- Zn2Hg2S3Te in P4mm, #99: r²SCAN-L density of states within about 0.2 eV of the Fermi level 0.148 states/eV per atom
- Ga2Pu in P6/mmm, #191, +0.75% biaxial strain in the (11-20) plane: PBEsol+SOC density of states within about 0.2 eV of the Fermi level 1.979 states/eV per atom, largest spin moment on one atom 4.717 μB, largest orbital moment on one atom, in size 2.283 μB